[PBEsol] Nb3AlC2 (space group No. 194): elastic stiffness c33 = 351.8 GPa, elastic stiffness c44 = 162.2 GPa, polycrystalline Poisson's ratio ν (Hill average) = 0.221, polycrystalline longitudinal sound velocity = 7.690 km/s, transverse elastic wave velocity in the polycrystal = 4.601 km/s, Debye temperature Θ_D from the average sound velocity = 641.3 K